DFT results

Within r²SCAN, the Au₂I₄RbTl (0 0 1) surface (I222) (8.7 Å thick film) is found to have an electron affinity of 3.10 eV.

Within GGA-PBEsol, Mg₂MnSe₃ (Imm2) (remark: not the ground state) is found to have a net moment of 0.83 μB per atom.

Within r2SCAN-L, GeMn₂Ta (P4/mmm) (remark: doubtful: it includes the strain energy of another functional's geometry) is found to have an energy of formation of -0.14 eV per atom.

A neutral missing nickel atom in Co₅Cu₂Ni (Pmm2) (32 atoms/cell) was studied in HISS (remark: doubtful: the cells may be in different spin or electronic states, so their differences needn't come from the stated change), where its density of states within about 0.4 eV of the Fermi level equals 0.267 states/eV per atom, its spin polarisation near the Fermi level equals -19.52 %, its net spin moment of the cell equals 41.65 μB and its largest spin moment on one atom equals 2.262 μB.

Phosphorus at the tellurium position in O₃Te (R3̄c) (on 1 of 8 sublattice sites) was studied in DFT-LDA, where its net spin moment of the cell equals 1 μB and its largest spin moment on one atom equals 0.097 μB.

Within GGA-PBEsol, a neutral missing titanium atom in Al₆CrTi (P4/mmm) (32-site supercell, all Δμ = 0 relative to the elemental phases) is found to have a defect formation energy of 2.56 eV.

Within r²SCAN, In₄Rh (P4/mmm) is found to have a volume of 24.3 Å³ per atom.

Within PET-MAD-S 1.6 (machine-learned potential), Ti2BN (Cmcm) is found to have a volume of 10.0 Å³ per atom.

AlCu₃Ti₂ (Cmmm) was studied in PET-OMat-S (machine-learned potential), where its lowest optical phonon at the zone centre (negative if imaginary) equals 62.56 cm⁻¹.

The (11-20) surface of NaBeP (P-6m2) (14.6 Å film) was studied in r²SCAN, where its electron affinity equals 3.28 eV.

Within GGA-PBEsol, the AlAs₃In₂ (1 1 0) surface (C222₁) (5.6 Å thick film) (remark: doubtful: the cells may differ in a second way, such as a distortion that only some of them made, so their differences needn't come from the stated change) is found to have an electron affinity of 3.87 eV.

Within GGA-PBEsol, aluminum at the platinum position in PdPt₂Y (P4/mmm) (on 1 of 16 sublattice sites) is found to have a density of states within about 0.4 eV of the Fermi level of 0.480 states/eV per atom.

Tantalum at the vanadium position in Cu3Au-type Ir₃V (on 1 of 8 sublattice sites) was studied in rMS-RPBEl, where its density of states within about 0.4 eV of the Fermi level equals 0.550 states/eV per atom.

Cu₉NiPt₂ (P3̄m1) was studied in DFT-LDA, where its density of states within about 0.4 eV of the Fermi level equals 0.584 states/eV per atom.

CGaMnMo (P3̄m1) was studied in HSE12, where its net moment equals 0.75 μB per atom.

A neutral B-on-N antisite (site 1 of 3) in B5N3PAs (Imm2) (50-atom cell) was studied in r²SCAN, where its mean outward shift of the defect site's first shell of neighbours equals 0.037 Å and its largest shift of a host atom equals 0.112 Å.